Simulation summary

CuNi2AlTe4 in I-4 | DFT (LDA) (remark: doubtful: it includes the strain energy of another functional's geometry) | energy of mixing from Cu3AlTe4 and Ni3AlTe4 in the I-42m structure 4.088 meV/atom